First-principles data

r2SCAN with spin–orbit coupling gives holes in Cd2OTe (space group I-42d) (remark: The undoped crystal's own electrons and holes change the coefficient by 10 μV/K or more up to 10²⁰ per cm³ at 300 K, up to 10²⁰ at 600 K and up to 10²¹ at 900 K, and the second set's often at heavier doping and lower temperature too. Those values, of which some even have their sign reversed, hang on the gap, and on giving electrons and holes the same relaxation time. r2SCAN usually makes a gap too narrow. HSE06 gives these bands a gap of 0.41 eV) a 900 K Seebeck coefficient when doped to 1e+18 carriers per cubic centimeter of -69 μV K⁻¹, a 900 K Seebeck coefficient when doped to 1e+19 carriers per cubic centimeter of -59 μV K⁻¹, a 900 K Seebeck coefficient when doped to 1e+20 carriers per cubic centimeter of 75 μV K⁻¹ and a 900 K Seebeck coefficient when doped to 1e+21 carriers per cubic centimeter of 169 μV K⁻¹.
r2SCAN gives ScIr$_3$B (space group #221) an energy below which phonons contribute half of the electrical resistivity at 77 K of 11 meV.
r2SCAN gives MgGaAlO4 (space group P4122) an rms vibrational amplitude of oxygen in the c direction at 298 K of 0.063 angstrom and an rms displacement of O perpendicular to c at 298 K of 0.062 angstrom.
HSE06 predicts that MgHfO$_3$ (space group #161) has an optical permittivity ε$_{opt}$ of 3.67, a refractive index of 1.91, an optical anisotropy Δn of 0.024, a sub-gap reflectivity R of 0.098 and an optical polarizability of 6.38 Å³ per formula unit.
r2SCAN predicts that TeO$_2$ (space group #43) has a mean vibrational wavenumber of the Te sublattice of 170 cm⁻¹ and a mean vibrational wavenumber of the O sublattice of 415 cm⁻¹.
r2SCAN with spin–orbit coupling gives n-type carriers in Bi$_4$V$_2$O$_{11}$ (space group #2) a 900 K Seebeck coefficient when doped to 1e+18 carriers per cubic centimeter of -718 μV K⁻¹, a 900 K Seebeck coefficient when doped to 1e+19 carriers per cubic centimeter of -520 μV K⁻¹, a 900 K Seebeck coefficient when doped to 1e+20 carriers per cubic centimeter of -322 μV K⁻¹ and a 900 K Seebeck coefficient when doped to 1e+21 carriers per cubic centimeter of -128 μV K⁻¹.
HSE06 with spin–orbit coupling gives n-type carriers in Ag$_2$S (space group #19) a 900 K Seebeck coefficient when doped to 1e+18 carriers per cubic centimeter of -84 μV K⁻¹, a 900 K Seebeck coefficient when doped to 1e+19 carriers per cubic centimeter of -101 μV K⁻¹ and a 900 K Seebeck coefficient when doped to 1e+20 carriers per cubic centimeter of -76 μV K⁻¹.
HSE06 with spin–orbit coupling predicts that hole transport in BaLaCuTe$_2$Se (space group #63) has a 300 K Seebeck coefficient when doped to 1e+18 carriers per cubic centimeter of 457 μV K⁻¹, a 300 K Seebeck coefficient when doped to 1e+19 carriers per cubic centimeter of 272 μV K⁻¹, a 300 K Seebeck coefficient when doped to 1e+20 carriers per cubic centimeter of 128 μV K⁻¹ and a 300 K Seebeck coefficient when doped to 1e+21 carriers per cubic centimeter of 31 μV K⁻¹.
r2SCAN+U gives spinel CdFe$_2$O$_4$ (space group #227) a nearest-neighbour Fe–O distance of 2.04 angstrom and a nearest-neighbour Cd–O distance of 2.15 angstrom.
r2SCAN+U gives RbW3Cl9 (space group P-3) (remark: without LO-TO splitting) a highest phonon wavenumber at q = 0 (without LO–TO splitting) of 332 cm⁻¹.
r2SCAN predicts that Na2MgAlF7 (space group Imma) has an energy above the convex hull of 0.0 meV atom⁻¹, an E$_{coh}$ of 4.82 eV/atom and a mass density of 2.99 g/cm^3. Experiment gives it a density of 2.97 g/cm³ (weberite, calculated from unit cell, X-ray cell).
r2SCAN+U and HSE06 gives FeZrF6 (space group Immm) (remark: has imaginary modes) a wavenumber of the highest-lying longitudinal polar phonon of 650 cm⁻¹.
HSE06 with spin–orbit coupling predicts that n-type carriers in Zr$_2$TiNi$_3$PdAs$_4$ (space group #6) has a maximum PF/τ at 300 K of 5.6 ×10¹⁰ W/(m K² s), a maximum PF/τ at 600 K of 13 ×10¹⁰ W/(m K² s) and a maximum PF/τ at 900 K of 13 ×10¹⁰ W/(m K² s).
r2SCAN predicts that Hf$_6$Al$_2$N (space group #225) has a pressure coefficient of the highest-frequency mode of 6.2 cm-1/GPa, a −∂ln ν/∂ln V for the topmost phonon mode of 1.70, a lowest mode Grüneisen constant from 50 cm-1 upwards of 0.5 and a B of 138 GPa.
r2SCAN+U predicts that SrLaMo$_2$O$_8$ (space group #82) has an rms vibrational amplitude of strontium in the c direction at 298 K of 0.085 angstrom, an rms displacement of Sr perpendicular to c at 298 K of 0.084 angstrom, an rms vibrational amplitude of lanthanum in the c direction at 298 K of 0.077 angstrom, an rms displacement of La perpendicular to c at 298 K of 0.079 angstrom, an rms vibrational amplitude of molybdenum in the c direction at 298 K of 0.100 angstrom and an rms displacement of Mo perpendicular to c at 298 K of 0.072 angstrom.
r2SCAN with spin–orbit coupling gives n-type carriers in NaSr$_3$NbO$_6$ (space group #167) a 300 K Seebeck coefficient when doped to 1e+18 carriers per cubic centimeter of -667 μV K⁻¹, a 300 K Seebeck coefficient when doped to 1e+19 carriers per cubic centimeter of -469 μV K⁻¹, a 300 K Seebeck coefficient when doped to 1e+20 carriers per cubic centimeter of -277 μV K⁻¹ and a 300 K Seebeck coefficient when doped to 1e+21 carriers per cubic centimeter of -111 μV K⁻¹.
r2SCAN gives AgCdGaTe$_3$ (space group #8) a dimensionless Fröhlich hole–LO-phonon coupling strength of 0.33 and an electron Fröhlich coupling constant of 0.15.
r2SCAN with spin–orbit coupling predicts that hole transport in KLaO$_2$ (space group #166) has a maximum PF/τ at 300 K of 23 ×10¹⁰ W/(m K² s), a maximum PF/τ at 600 K of 33 ×10¹⁰ W/(m K² s) and a maximum PF/τ at 900 K of 35 ×10¹⁰ W/(m K² s).
r2SCAN+rVV10 and r2SCAN predicts that HgCd$_2$S$_3$ (space group #9) has a band center of the strongest IR absorption of 214 cm⁻¹, an absolute infrared intensity of the most intense band of 607 km/mol, a combined IR intensity of all vibrational modes of 1902 km/mol and a wavenumber of the highest-lying longitudinal polar phonon of 299 cm⁻¹.
r2SCAN predicts that BaMnPF (space group #129) has an energy above the convex hull of 0.0 meV atom⁻¹, an E$_{coh}$ of 4.63 eV/atom and a mass density of 4.87 g/cm^3.
HSE06 with spin–orbit coupling predicts that orthorhombic Sr2MgBiP (space group Cmc21) has a ratio of electrical conductivity to relaxation time at 600 K without doping of 0.00028 ×10¹⁸ per Ω m s and a ratio of electrical conductivity to relaxation time at 900 K without doping of 0.011 ×10¹⁸ per Ω m s.
r2SCAN gives SmCrS$_3$ (space group #62) (600 K) a 100 × F$_{cubic}$/F$_{harmonic}$ at classical thermal displacements of 22, a % of heat-carrying phonon scattering from 4ph processes of 10 and a coherences' conductivity κ$_C$ as a percentage of total lattice thermal conductivity of 12.
r2SCAN+U predicts that Ce$_2$SeF$_4$ (space group #166) has a magnetic moment per atom of 0.0 μB per atom.
HSE06 with spin–orbit coupling predicts that n-type carriers in Mg$_3$In$_2$Se$_6$ (space group #146) has a 300 K Seebeck coefficient when doped to 1e+18 carriers per cubic centimeter of -290 μV K⁻¹, a 300 K Seebeck coefficient when doped to 1e+19 carriers per cubic centimeter of -118 μV K⁻¹ and a 300 K Seebeck coefficient when doped to 1e+20 carriers per cubic centimeter of -32 μV K⁻¹.
r2SCAN gives AgPdF$_6$ (space group #2) (300 K) an a-axis phonon thermal conductivity κ$_{ph}$ of 2.0 W/m-K, a κ$_L$,b of 3.2 W/m-K and a κ$_L$,c of 3.6 W/m-K.
r2SCAN predicts that AgBi5S8 (space group F-43m) has a Kurtz–Perry effective second-harmonic generation coefficient d$_{KP}$ of 28.9 pm/V, a d$_{max}$ for E(2ω) ∥ E(ω) of 39.5 pm/V, a refractive index of 3.079 and a Miller δ of 0.047 pm/V.
r2SCAN with spin–orbit coupling gives n-type carriers in Rb$_3$PdH$_5$ (space group #127) a 600 K Seebeck coefficient when doped to 1e+18 carriers per cubic centimeter of -726 μV K⁻¹, a 600 K Seebeck coefficient when doped to 1e+19 carriers per cubic centimeter of -528 μV K⁻¹, a 600 K Seebeck coefficient when doped to 1e+20 carriers per cubic centimeter of -334 μV K⁻¹ and a 600 K Seebeck coefficient when doped to 1e+21 carriers per cubic centimeter of -154 μV K⁻¹.
r2SCAN with spin–orbit coupling predicts that holes in tetragonal SrZnBi2 (space group I4/mmm) (remark: The undoped crystal's own electrons and holes change the coefficient by 10 μV/K or more up to 10²⁰ per cm³ at 300 K, up to 10²¹ at 600 K and up to 10²¹ at 900 K, and the second set's often at heavier doping and lower temperature too. Those values, of which some even have their sign reversed, hang on the overlap, and on giving electrons and holes the same relaxation time. r2SCAN can close a real gap. HSE06 gives these bands no gap) has a maximum PF/τ at 300 K of 16 ×10¹⁰ W/(m K² s), a maximum PF/τ at 600 K of 16 ×10¹⁰ W/(m K² s) and a maximum PF/τ at 900 K of 2.8 ×10¹⁰ W/(m K² s).
r2SCAN with spin–orbit coupling predicts that electrons in YPO4·2H2O (space group C2/c) has a 600 K Seebeck coefficient when doped to 1e+18 carriers per cubic centimeter of -518 μV K⁻¹, a 600 K Seebeck coefficient when doped to 1e+19 carriers per cubic centimeter of -322 μV K⁻¹, a 600 K Seebeck coefficient when doped to 1e+20 carriers per cubic centimeter of -147 μV K⁻¹ and a 600 K Seebeck coefficient when doped to 1e+21 carriers per cubic centimeter of -60 μV K⁻¹.
r2SCAN with spin–orbit coupling gives n-type carriers in TlBa$_2$(OH)$_7$ (space group #15) a 900 K Seebeck coefficient when doped to 1e+18 carriers per cubic centimeter of -557 μV K⁻¹, a 900 K Seebeck coefficient when doped to 1e+19 carriers per cubic centimeter of -360 μV K⁻¹ and a 900 K Seebeck coefficient when doped to 1e+20 carriers per cubic centimeter of -175 μV K⁻¹.
HSE06 predicts that electrons in DyMgIn (space group P-62m) has a maximum PF/τ at 300 K of 1.3 ×10¹⁰ W/(m K² s), a maximum PF/τ at 600 K of 5.2 ×10¹⁰ W/(m K² s) and a maximum PF/τ at 900 K of 11 ×10¹⁰ W/(m K² s).
r2SCAN and r2SCAN+rVV10 gives Ga$_3$AsTe$_2$Se (space group #8) (remark: signs depend on the cell's orientation) an electronic term of the EO tensor element r$_{42}$ of 4.01 pm/V, an electronic term of the EO tensor element r$_{23}$ of 3.82 pm/V, an electronic term of the EO tensor element r$_{31}$ of 3.47 pm/V, an electronic term of the EO tensor element r$_{53}$ of 3.40 pm/V, an electronic term of the EO tensor element r$_{21}$ of 1.90 pm/V and an electronic term of the EO tensor element r$_{62}$ of 2.04 pm/V.